First-principles data

compound, symmetry, case, method, remark, result
HfCu2Ba2Se5, C2/m, -, r²SCAN + SOC, "The undoped crystal's own electrons and holes change the coefficient by 10 μV/K or more up to 10¹⁸ per cm³ at 300 K, up to 10¹⁹ at 600 K and up to 10²⁰ at 900 K, and the second set's often at heavier doping and lower temperature too. Those values, of which some even have their sign reversed, hang on the gap, and on giving electrons and holes the same relaxation time. r2SCAN usually makes a gap too narrow. HSE06 gives these bands a gap of 0.67 eV", smallest principal value of intrinsic σ/τ at 300 K 0.0097 ×10¹⁸ per Ω m s; smallest principal value of intrinsic σ/τ at 600 K 0.18 ×10¹⁸ per Ω m s; smallest principal value of intrinsic σ/τ at 900 K 0.58 ×10¹⁸ per Ω m s
Co3Y3Si7, Amm2, -, r2SCAN, -, T_c (μ* = 0.10) 6.9 K; T_c (μ* = 0.16) 4.0 K
CaO, P6_3/mmc, -, r2SCAN, -, √⟨u²⟩ per Cartesian component for Ca at 0 K 0.046 Å; √⟨u²⟩ per Cartesian component for O at 0 K 0.058 Å
TiSiO4, F-43m, electrons, HSE06 + SOC, -, "Seebeck coefficient (1e+18 cm⁻³ doping, 900 K) -846 μV K⁻¹; Seebeck coefficient (1e+19 cm⁻³ doping, 900 K) -648 μV K⁻¹; Seebeck coefficient (1e+20 cm⁻³ doping, 900 K) -449 μV K⁻¹; Seebeck coefficient (1e+21 cm⁻³ doping, 900 K) -251 μV K⁻¹"